First-principles data

With PBEsol, we obtain for Ta-doped Σ5 (210)[001] symmetric tilt grain boundary in fcc Rh (1.24 solute atoms per nm²) (remark: the same calculation in r2SCAN missed its lab check) a most negative segregation energy among the sites, from the most stable site in bulk Rh (negative = attractive) of -0.12 eV.